Simulation summary

## YZrB₄ (#191)
r²SCAN results
crystal density: 5.55 g cm⁻³
decomposition energy ΔEd (compound minus competing phases): -5 meV per atom
atomization energy per atom: 6.60 eV atom⁻¹
DOS at the Fermi level: 0.23 per eV per atom

## PrCdZnFeO₆ (#4)
r²SCAN results
crystal density: 7.00 g cm⁻³

## Mg₃HgS₈ (#148)
r2SCAN+rVV10 results
crystal density: 3.77 g cm⁻³
decomposition energy ΔEd (compound minus competing phases): 31 meV per atom
atomization energy per atom: 3.43 eV atom⁻¹

## Cs₂MnO₃ (#63)
r2SCAN+U results
crystal density: 4.53 g cm⁻³